First-principles data

At the LDA level, hexagonal W$_{3}$ZrS$_{8}$ (P$\bar{6}$m2) (lattice fixed to that of W$_{3}$VS$_{8}$) shows a near-Fermi-level density of states (DOS, window half-width ≈ 0.4 eV) of 0.165 states/eV per atom. At the r²SCAN level, orthorhombic FeRuGa (Amm2) shows a near-Fermi-level density of states (DOS, window half-width ≈ 0.4 eV) of 0.696 states/eV per atom, a spin polarisation of the electronic states near the Fermi level of -19.12 % and a maximum spin magnetic moment on a single atom of 2.792 Bohr magnetons. At the PBEsol level, tetragonal Zr$_{4}$GaB (P4/mcc) (under an applied pressure of 2.5 GPa) shows a near-Fermi-level density of states (DOS, window half-width ≈ 0.4 eV) of 1.040 states/eV per atom. At the r²SCAN level, Zr2TiV6Mn3 (Immm) (-1% uniaxial strain along [001]) shows a near-Fermi-level density of states (DOS, window half-width ≈ 0.4 eV) of 0.974 states/eV per atom, an energy relative to the unstrained structure of 0.903 meV atom⁻¹ and a stress along the uniaxial loading direction (positive for tension) of -2.244 GPa. At the TPSS level, trigonal Pd$_{2}$BiTe$_{3}$ (P$\bar{3}$m1) shows a near-Fermi-level density of states (DOS, window half-width ≈ 0.4 eV) of 0.502 states/eV per atom. At the r²SCAN level, TaNb2Mo3 (I4/mmm) (I4/mmm order with 56% unlike pairs) shows a near-Fermi-level density of states (DOS, window half-width ≈ 0.4 eV) of 0.697 states/eV per atom and an E − E(P4/mmm ordering) of 0.481 meV atom⁻¹. According to WC, orthorhombic TaCo$_{6}$Ti$_{5}$ (Cmmm) has a near-Fermi-level density of states (DOS, window half-width ≈ 0.4 eV) of 1.181 states/eV per atom, a spin polarisation of the electronic states near the Fermi level of 9.69 % and a maximum spin magnetic moment on a single atom of 0.816 Bohr magnetons. At the HSE06+D3(BJ) level, orthorhombic Hf$_{4}$Ni$_{4}$BiSb$_{3}$ (Amm2) shows a near-Fermi-level density of states (DOS, window half-width ≈ 0.4 eV) of 0.452 states/eV per atom. At the MS1 level, orthorhombic ScMnS$_{3}$ (Pnma) shows a near-Fermi-level density of states (DOS, window half-width ≈ 0.4 eV) of 0.163 states/eV per atom, a spin polarisation of the electronic states near the Fermi level of 99.39 % and a maximum spin magnetic moment on a single atom of 3.803 Bohr magnetons. At the LDA level, rhombohedral Ag$_{4}$Sn$_{3}$Se$_{8}$ (R$\bar{3}$m) ((11$\bar{2}$0)-plane biaxial strain: -0.8%) shows a near-Fermi-level density of states (DOS, window half-width ≈ 0.4 eV) of 0.320 states/eV per atom. According to PBEsol, tetragonal MgZrNi$_{2}$ (P4/mmm) (P4/mmm-type order, 67% pairs of dissimilar atoms) has a near-Fermi-level density of states (DOS, window half-width ≈ 0.4 eV) of 0.731 states/eV per atom. According to HSE06, FeCuSi (Cmcm) has a near-Fermi-level density of states (DOS, window half-width ≈ 0.4 eV) of 0.235 states/eV per atom and a maximum spin magnetic moment on a single atom of 2.652 Bohr magnetons. At the r²SCAN level, tetragonal Ti$_{8}$Ru$_{3}$Pd (P4/mmm) shows a near-Fermi-level density of states (DOS, window half-width ≈ 0.4 eV) of 0.866 states/eV per atom, an isotropic shear modulus μ (Hill approximation) of 81.97 GPa, a VRH-averaged elastic modulus E of 211.4 GPa, an elastic stiffness coefficient c$_{11}$ of 312.8 GPa, an elastic stiffness coefficient c$_{12}$ of 95.24 GPa and an elastic stiffness coefficient c$_{13}$ of 114.5 GPa. According to BEEF-vdW, monoclinic In$_{8}$Ge$_{3}$ (C2/m) ((001)-plane biaxial strain: +1.2%) (remark: doubtful) has a near-Fermi-level density of states (DOS, window half-width ≈ 0.4 eV) of 0.446 states/eV per atom. According to r²SCAN, Ti2WMoCo8 (P3m1) (+5.4% shear strain between [0001] and [1-100]) (remark: doubtful) has a near-Fermi-level density of states (DOS, window half-width ≈ 0.4 eV) of 1.077 states/eV per atom, a spin polarisation of the electronic states near the Fermi level of -34.58 %, a maximum spin magnetic moment on a single atom of 1.770 Bohr magnetons, an energy relative to the unstrained structure of 7.452 meV atom⁻¹ and a τ of 3.579 GPa. According to LDA, monoclinic Ni$_{8}$As$_{2}$P (C2/m) ((001)-plane biaxial strain: +1.6%) has a near-Fermi-level density of states (DOS, window half-width ≈ 0.4 eV) of 0.583 states/eV per atom.